* α-quartz silica, Pt interstitial defect (Pt_i), charge 0: r2SCAN meta-GGA (remark: such values missed their lab check) O 1s initial-state CLS (binding-energy scale, perfect-crystal reference) of one atom at a distance of 3.2 Å from the defect centre 0.16 eV, O 1s initial-state CLS (binding-energy scale, perfect-crystal reference) of one atom at a distance of 3.3 Å from the defect centre -0.40 eV, oxygen 1s initial-state core-level shift (CLS) in binding energy with respect to the pristine crystal, for the one atom with the lower value among 2 inequivalent types 3.4 Å from the center of the defect 0.04 eV, O 1s BE(defective) − BE(pristine), initial state only, single atom, higher-valued of 2 kinds of site at 3.4 Å from the defect centre 0.22 eV, O 1s initial-state CLS (binding-energy scale, perfect-crystal reference) of one atom at a distance of 3.6 Å from the defect centre -0.38 eV, O 1s initial-state CLS (binding-energy scale, perfect-crystal reference) of one atom at a distance of 3.7 Å from the defect centre 0.32 eV
* monoclinic hafnium oxide, substitutional P impurity at the O site (P_O), charge +1, on the O site with 3 Hf at 2.04 to 2.14 Å: r2SCAN meta-GGA (remark: such values missed their lab check) O 1s initial-state CLS (binding-energy scale, perfect-crystal reference) of one atom at a distance of 4.2 Å from the defect centre 0.48 eV, O 1s initial-state CLS (binding-energy scale, perfect-crystal reference) of one atom at a distance of 4.5 Å from the defect centre 0.41 eV